Simulation summary

## amorphous HfO2 with 6.7 OH per nm², surface O atom (bonded to H and Hf, and to Si of the adsorbate; 0.1 Å below the adsorbate-free surface's top heavy atom; one of 2 alike) beside intact adsorbed SiBr4, coverage 0.84 per nm²
r²SCAN ΔSCF on r²SCAN+rVV10 geometries results
remark: its lab check passed, but had no case like this; one small patch, and a learned potential made the glass; at best metastable, as a reacted form is lower
O 1s BE (vs. E_vac of the adsorbate-free surface, one-point calibration to experiment): 537.00 eV
ΔE_B(O 1s) relative to the substrate line: 2.65 eV
O 1s initial-state shift vs. the substrate line: 1.47 eV
screening component of the substrate-referenced oxygen 1s binding-energy shift: 1.18 eV